Calculated properties

Ga3AsSb2 (Pmm2), neutral As interstitial, 24-atom cell, from the pure elements by DFT-LDA (remark: doubtful: it includes the strain energy of another functional's geometry) => ΔE_f 1.99 eV
BaAgGa3 (I4mm), neutral gallium-on-silver antisite (Ga_Ag), 25-atom supercell, elemental reference states by SCAN+rVV10 (remark: doubtful: it includes the strain energy of another functional's geometry) => ΔE_f -0.46 eV
MgCu9In2 (C2/m), neutral In-on-Cu antisite (site 3 of 3), 36-atom cell, from the pure elements by PET-OMat-S (machine-learned potential) => ΔE_f 0.26 eV
Ta2Pd9Au (P4/mmm), neutral Ta vacancy, 24-atom cell, from the pure elements by PET-MAD-S 1.6 (machine-learned potential) => ΔE_f 2.23 eV